crystal, space group, functional, result
Ti2Zr4B3C, C2, HSE, theoretical bandgap energy 0.0 eV
Ti7GaN2, Fm-3m, r²SCAN, ΔH_f -1.0 eV/atom